{"formula": "ordered Sn₀.₇₅Si₀.₂₅S₂", "sg": "Pmmm", "xc": "DFT-PBE", "V/N [Å³/atom]": 22.8}
{"formula": "YbSe", "sg": "Fm-3m", "case": "on the lattice of YbS", "xc": "DFT-PBE", "electron effective mass m* [m_0]": 0.29}